{"formula": "tetragonal Mn₂BeB₂", "sg": "I4₁/amd, no. 141", "xc": "r2SCAN", "magnetic moment [Bohr magnetons per atom]": 0.00}
{"formula": "monoclinic Rb₂AgFeCl₆", "sg": "C2/m, no. 12", "xc": "r²SCAN+U+rVV10", "mean atomic volume [Å³ per atom]": 25.5}
{"formula": "Bi2Si2O7", "sg": "P-1", "xc": "HSE06", "theoretical direct band gap [eV]": 4.92}
{"formula": "orthorhombic CdInCrS₄", "sg": "Imma, no. 74", "xc": "r2SCAN", "max. atomic moment [μB]": 2.79, "saturation magnetisation μ_0M_s [T]": 0.00, "FM stabilisation energy against the most favourable competing order [meV per magnetic atom]": -9}
{"formula": "PaPbSb", "sg": "P4/nmm", "xc": "r²SCAN+rVV10", "density [g/cm³]": 11.16, "ΔE vs. competing phases [meV per atom]": 10, "atomisation energy per atom [eV/atom]": 4.66, "DOS at the Fermi level [per eV per atom]": 0.72}
{"formula": "Sc2OsAl3", "sg": "P63/mmc", "case": "no spin", "xc": "r2SCAN", "E_f [eV/atom]": -0.68}
{"formula": "tetragonal Ce₂In₄GaBi", "sg": "I4/mmm, no. 139", "xc": "r2SCAN", "ΔE vs. competing phases [meV per atom]": 50, "DOS at the Fermi level [per eV per atom]": 0.71}
{"formula": "ZrI3", "sg": "R32", "experimental value": "ZrI3 (phase not stated): formation enthalpy = -397.48 kJ/mol (298 K)", "xc": "r²SCAN+D4", "E_f [eV/atom]": -1.08}
{"formula": "monoclinic LiScSe₂", "sg": "P2/m, no. 10", "xc": "r²SCAN+rVV10", "mean atomic volume [Å³ per atom]": 20.2}
{"formula": "FeOsCl8", "sg": "Cmcm", "xc": "r²SCAN+U+rVV10", "mean atomic volume [Å³ per atom]": 25.7}
{"formula": "tetragonal In₂TeSe₂", "sg": "I4₁md, no. 109", "xc": "r²SCAN+rVV10", "magnetic moment [Bohr magnetons per atom]": 0.00}
{"formula": "CdTiO3", "sg": "R3c", "xc": "r2SCAN", "magnetic moment [Bohr magnetons per atom]": 0.00}
{"formula": "scheelite-type KOsO₄", "xc": "r2SCAN", "density [g/cm³]": 4.79, "ΔE vs. competing phases [meV per atom]": -33, "atomisation energy per atom [eV/atom]": 4.79}
{"formula": "cubic neodymium phosphide (NdP)", "sg": "Fm3̄m, no. 225", "xc": "r²SCAN+rVV10", "E_f [eV/atom]": -1.80}
{"formula": "triclinic Pd₃BrCl₅", "sg": "P1̄, no. 2", "case": "gap: HSE06, wavelength: 2000, thickness: 500", "xc": "r²SCAN+rVV10 with independent particles and HSE06's gap", "ε_∞ (IPA)": 4.86}
{"formula": "CsFePdF6", "sg": "F-43m", "xc": "r²SCAN+U", "E_f [eV/atom]": -2.32}
{"formula": "orthorhombic GdPt₂Si", "sg": "Pnma, no. 62", "xc": "r2SCAN", "mean atomic volume [Å³ per atom]": 17.7}
{"formula": "AcICl3", "sg": "P21", "xc": "r²SCAN+rVV10", "mean atomic volume [Å³ per atom]": 32.1}
{"formula": "cubic Cs₂KCoCl₆", "sg": "Fm3̄m, no. 225", "xc": "PBE", "mean atomic volume [Å³ per atom]": 30.3}
{"formula": "monoclinic SbH₂SCl₃", "sg": "P2₁/m, no. 11", "xc": "r²SCAN+D4", "E_f [eV/atom]": -0.69}
{"formula": "trigonal BaCaAu₂Ge₂", "sg": "P3̄m1, no. 164", "xc": "r2SCAN", "max. atomic moment [μB]": 0.12, "saturation magnetisation μ_0M_s [T]": 0.07, "modulus of the electron spin polarization P(E_F) [%]": 2, "FM stabilisation energy against the most favourable competing order [meV per magnetic atom]": 15}
{"formula": "P-gold monobromide", "xc": "r²SCAN+rVV10", "shear elastic modulus [GPa]": 8, "E [GPa]": 22}
{"formula": "trigonal K₄Nb₄V₂O₁₇", "sg": "P3m1, no. 156", "xc": "r2SCAN", "density [g/cm³]": 3.81, "ΔE vs. competing phases [meV per atom]": 53, "atomisation energy per atom [eV/atom]": 5.89}
{"formula": "tetragonal LaRhPtGeSi", "sg": "P4/nmm, no. 129", "xc": "the RPA on formation and cohesion (on PBEsol's orbitals)", "E_f (RPA) [eV/atom]": -1.03}